First-principles data

[HSE06 on r2SCAN+rVV10 geometries] Pca21-phase HfO2 with W on 12.5% and vacancies on 6.25% of the cation sites, the vacancies compensating the dopant charge, zero external stress, single Hf26W4O64 SQS cell, lowest-lying free (unconstrained) switching path found, 32-f.u. cell (remark: the saddle is unconfirmed): theoretical band gap (at the transition state) = 4.38 eV
[HSE06 on r2SCAN+rVV10 geometries] rock salt ZnO, stress-free (remark: this method missed its lab check): theoretical band gap = 2.85 eV
[DFT-LDA] monoclinic (P21/c) HfO2 with Al on 6.25% of the cation sites and compensating vacancies on 1.56% of the O sites, clamped to the polar phase's (001) plane at 0% biaxial strain, in its own lowest orientation, one quasi-random Hf30Al2O63 cell (remark: not checked against measurements): theoretical band gap (counting any defect levels) = 3.94 eV
[DFT (r2SCAN)] layered hexagonal (held flat) Al0.75Sc0.25N with Zn on 2.08% of the cation sites and O on 2.08% of the anion sites, stress-free, one quasi-random Al35Sc12ZnN47O cell (remark: the same calculation in HSE06 missed its lab check): theoretical band gap (counting any defect levels) = 2.22 eV
[hybrid DFT (HSE06)] tetragonal P42/nmc phase of ZrO2 with Ge on 6.25% of the cation sublattice and charge-uncompensated vacancies on 1.56% of the O sublattice, zero external stress, random alloy modelled by one Zr30Ge2O63 SQS (remark: not checked against measurements): theoretical band gap (counting any defect levels) = 3.94 eV
[HSE06 on r2SCAN+rVV10 geometries] zinc-blende-type AlN alloyed with Mg and Si at cation fractions of 25% and 25%, respectively, zero external stress, random alloy modelled by one Al24Mg12Si12N48 SQS (remark: this method missed its lab check): theoretical band gap (counting any defect levels) = 3.33 eV
[hybrid DFT (HSE06)] wurtzite-structure Al0.75Sc0.25N with 18.8% cation-site occupancy by zirconium and 6.25% charge-compensating metal-site vacancies, zero external stress, random alloy modelled by one Al24Sc12Zr9N48 SQS (remark: this method missed its lab check): theoretical band gap (counting any defect levels) = 3.00 eV
[DFT-LDA] rock-salt MgO with 2 Be for Mg in 16 formula units, one quasi-random cell, (111) film at -2% biaxial strain, space group P1 (remark: not checked against measurements): theoretical band gap = 5.14 eV
[r2SCAN+rVV10] Pca2₁ ZrO2 with 3.12% Ca on cation sites, compensated by vacancies on 1.56% of O sites, (111) film, in-plane biaxial strain 0%, a single quasi-random Zr31CaO63 configuration (remark: not checked against measurements): theoretical band gap (counting any defect levels) = 3.89 eV
[DFT-LDA] HfO2:(Sc,Nb) in the polar Pca2₁ phase, on 6.25% and 6.25% of cation sites respectively, zero external stress, random alloy modelled by one Hf28Sc2Nb2O64 SQS (remark: not checked against measurements): theoretical band gap (counting any defect levels) = 3.17 eV
[HSE06 on r2SCAN+rVV10 geometries] monolayer WSe2 on a polar monolayer of α-In2Se3-type Ga2Se3, 2×2 on √3×√3 cells, rotated by 30°, the polar layer strained to fit, the polar layer's dipole away from WSe2, which lies on its sixfold side (remark: not checked against measurements): theoretical band gap = 0.70 eV
[HSE06 on r2SCAN+rVV10 geometries] wurtzite Ga0.75Sc0.25N alloyed with Y at 2.08% of the cation sites, zero external stress, single Ga35Sc12YN48 SQS cell, concerted ferroelectric switching via layered hexagonal geometry: theoretical band gap (at the transition state) = 2.71 eV
[HSE06 on r2SCAN+rVV10 geometries] Pca2₁ Hf0.5Zr0.5O2 with 6.25% Y on cation sites, compensated by vacancies on 1.56% of O sites, +1% biaxially strained (111) film, disorder represented by a single Hf15Zr15Y2O63 SQS, concerted polarization flip, polar and spacer layers exchanging roles: theoretical band gap (at the transition state) = 5.23 eV
[DFT-LDA] rutile-phase TiO2 with 2 substitutional Si on the Ti sublattice per 8-formula-unit supercell, one special quasirandom structure, stress-free, monoclinic Cm (remark: not checked against measurements; its symmetry isn't settled): theoretical band gap = 1.78 eV
[HSE06 on r2SCAN+rVV10 geometries] t-Hf0.5Zr0.5O2 (space group P42/nmc) with uncompensated vacancies on 1.56% of the O sublattice, zero external stress, random alloy modelled by one Hf16Zr16O63 SQS (remark: not checked against measurements): theoretical band gap (counting any defect levels) = 2.28 eV
[DFT (PBEsol)] Hf0.5Zr0.5O2, tetragonal, S.G. P42/nmc, 3.12% of cation sites occupied by Ti, zero external stress, random alloy modelled by one Zr16Hf15TiO64 SQS (remark: not checked against measurements): theoretical band gap (counting any defect levels) = 3.52 eV
[r2SCAN+rVV10] magnesium-doped HfO2, monoclinic P21/c polymorph, 6.25% cation-site substitution, 3.12% of O sites vacant as compensation, in-plane lattice fixed to the polar phase's (111) plane at 0% biaxial strain, most stable orientation of this phase, one Hf30Mg2O62 special quasirandom structure (remark: not checked against measurements; the monoclinic phase is strongly distorted): theoretical band gap (counting any defect levels) = 4.42 eV
[HSE06 on r2SCAN+rVV10 geometries] Pca2₁ HfO2 with 3.12% Ca on cation sites, compensated by vacancies on 1.56% of O sites, -1% biaxially strained (001) film, disorder represented by a single Hf31CaO63 SQS, concerted polarization flip, polar and spacer layers exchanging roles: theoretical band gap (at the transition state) = 5.63 eV
[HSE06 on r2SCAN+rVV10 geometries] Pca2₁ Hf0.5Zr0.5O2 with 6.25% Cd on cation sites, compensated by vacancies on 3.12% of O sites, unstressed, a single quasi-random Hf15Zr15Cd2O62 supercell, uniform P reversal in which polar and spacer layers trade places: theoretical band gap (at the transition state) = 4.88 eV
[HSE06 on r2SCAN+rVV10 geometries] germanium-doped ZrO2 in the polar Pca2_1 phase, Ge on 6.25% of cation sites, (001) film, +1% biaxial strain, one Zr30Ge2O64 SQS, lowest-barrier unconstrained switching path found, 32 f.u.: theoretical band gap (at the transition state) = 5.65 eV
[r2SCAN+rVV10] wurtzite AlN alloyed with Lu at 8.33% of the cation sites, zero external stress, random alloy modelled by one Al44Lu4N48 SQS (remark: the same calculation in HSE06 missed its lab check): theoretical band gap (counting any defect levels) = 4.41 eV
[HSE06 on r2SCAN+rVV10 geometries] polar Pca2₁ ZrO2 with cation-site Gd and anion-site F fractions of 3.12% and 1.56% respectively, zero external stress, random alloy modelled by one Zr31GdO63F SQS (remark: not checked against measurements; 4f levels left out): theoretical band gap (counting any defect levels) = 5.53 eV
[HSE06 on r2SCAN+rVV10 geometries] layered hexagonal (held flat) GaN with Zn on 6.25% of the cation sites and Mo on 2.08% of the cation sites, stress-free, one quasi-random Ga44Zn3MoN48 cell (remark: this method missed its lab check): theoretical band gap (counting any defect levels) = 1.97 eV
[DFT (PBEsol)] AlN with dual cation substitution by Mg (12.5%) and Si (12.5%) in the layered-hexagonal (h-BN-type) phase, layers held planar, zero external stress, random alloy modelled by one Al36Mg6Si6N48 SQS (remark: the same calculation in HSE06 missed its lab check): theoretical band gap (counting any defect levels) = 2.95 eV